Computed values

[RPBE] Pd at the Σ17 (410) symmetric tilt grain boundary ([001] tilt axis) in fcc Cu, 1 solute atom per 0.79 nm² (remark: the same calculation in r2SCAN missed its lab check): lowest segregation energy, referenced to a substitutional site in bulk Cu (negative values favour segregation) = -0.37 eV